With mBEEF, we obtain for the (010) surface of Ga3NPAs (space group Imm2) (5.5 Å film) an electron affinity χ of 4.77 eV.
Calculations on neutral Ge on the Te site (GeTe) in CdCu2GeS2Te2 (space group Fmm2, No. 42) (32 atoms per supercell, pure elements as reference) with DFT (PBEsol) yield an energy of formation of 1.21 eV.
With HSE06 hybrid DFT, we obtain for N9W8Zn (space group R3m, No. 160) (small pair separation) (remark: doubtful: it includes the strain energy of another functional's geometry) a pair interaction energy (negative = attractive) of 0.683 eV.
Calculations on CsKIn2F6 (space group R3) with DFT (PBEsol) yield an average volume per atom of 19.4 Å3/atom.